Computed values

1. LiCuCr2O4 (P-3m1, No. 164): r2SCAN+U net magnetic moment 0.00 μB/atom
2. CaLu2HfO6 (Pc, No. 7): r2SCANh volume 12.8 Å³/atom
3. monoclinic InTaO4: the Bethe-Salpeter equation (on r2SCAN's bands) binding energy of the lowest singlet exciton by the Bethe-Salpeter equation 0.730 eV, height of the first bright exciton above the lowest singlet 102 meV, separation of the lowest singlet from the first that isn't dark 102 meV, total oscillator strength of the first bright exciton 0.22 per nm³, best-polarised oscillator strength of the first bright exciton 0.6 per nm³, height of the lowest singlet exciton above the lowest triplet 120.9 meV
4. Bi2ZnTiO6 (Pm): HSE06+D3 net magnetic moment 0.00 μB/atom
5. LiErRh2 (Fm-3m): r2SCAN volume 15.8 Å³/atom
6. Ti2RhIrBi2 (I-42d, No. 122): HSE06 calculated band gap 1.45 eV
7. PbF2 (Fm-3m): r2SCANh calculated least direct gap 5.82 eV, density 7.88 g/cm³, energy above competing phases -197 meV/atom; vs measured: band gap 5.0 eV (CaF2 type, approximate), density 7.763 g/cm³ (fluorite, single crystal, 291 K)
8. PdHg (P63/mmc, No. 194): r2SCAN density 12.38 g/cm³, energy above competing phases 172 meV/atom, cohesive energy 2.33 eV/atom, states at Fermi level 0.31 per eV per atom; vs measured: PdHg (potarite, P4/mmm): density 14.88 g/cm³ (measured on natural mineral)